Calculated properties

O diffusion along the Σ19 (116)[1-10] symmetric tilt grain boundary in bcc W
functional: r2SCAN meta-GGA
remark: this method missed its lab check
segregation energy referenced to the solute's lowest-energy site in bulk W (negative values favor segregation): -3.62 eV

Si diffusion along the coincidence interface of W(001) with TiN(001), coincidence-site match of 8:9 surface cells, θ = 45°, TiN strain -0.2%, -0.2%
functional: RPBE
remark: the same calculation in r2SCAN missed its lab check; an idealized interface
segregation energy referenced to the solute's lowest-energy site in bulk W (negative values favor segregation): -1.70 eV